Computed values

PBEsol predicts that tetragonal Ta₂PdRu₅Si₄ (space group No. 139) (remark: doubtful) has a formation energy referenced to the P4/mmm phases of TaRu₃Si₂ and TaPd₃Si₂ of -1.441 meV atom⁻¹.